First-principles data

When MgZn3O4 (Amm2) (-0.8% uniaxial strain along [010]) is calculated with PET-OMat-S (machine-learned potential), the V/N is 12 Å³/atom.

We ran r2SCAN meta-GGA on HfTi2TaSi4 (Pmmm) and found that its V/N is 16 Å³/atom.

We ran PBE+D3(BJ) on WSnS2Se2 (#156) and found that its V/N is 21 Å³/atom.

We ran DFT (PBE) on SbAgSn2Al2 (#187) and found that its V/N is 23 Å³/atom.